Calculated properties

Calculations on trigonal Pd<sub>2</sub>In<sub>3</sub> in P-3m1, trigonal (uniaxial strain ε = -1% along [11-20]) with PET-OMat-S (machine-learned potential) (remark: without LO-TO splitting) yield a highest Γ-point phonon frequency of 168 cm^-1.

In the lab, unstrained InSe (γ (3R), R3m) shows a highest zone-centre phonon of 225 cm⁻¹ (single crystal, A1 nonpolar mode, Raman scattering). With PET-OMat-S+D3(BJ) (machine-learned potential), we obtain for γ-indium(II) selenide in R3m, rhombohedral (under +1.12% shear between [1-100] and [11-20]) (remark: without LO-TO splitting) a highest Γ-point phonon frequency of 221 cm^-1.

With hybrid DFT (HSE06), we obtain for rhombohedral Sc<sub>2</sub>RuCo<sub>3</sub> in R-3m, rhombohedral (remark: without LO-TO splitting) a highest Γ-point phonon frequency of 317 cm^-1.

Calculations on Au2Cu in P4/nmm with EAM (force field) (remark: without LO-TO splitting) yield a highest Γ-point phonon frequency of 204 cm^-1.